DFT results

Q: What does r²SCAN give for CuF8Mn2Na (P2)?
A: The V/N is 12.2 Å^3/atom.

Task: estimate the r2SCAN+rVV10 result for BiBO3 (bismuth orthoborate) (R3).
Answer: density ρ 6.81 g cm⁻³, E_hull (compound itself excluded from the hull) 62 meV per atom and cohesive energy 5.46 eV atom⁻¹

Task: estimate the GGA-PBE result for GePd2Y (Pnma).
Answer: net spin moment 0.00 μB per atom

Task: estimate the r2SCAN+rVV10 result for Cl6F8O4 (P-1).
Answer: formation energy from the elements -0.47 eV atom⁻¹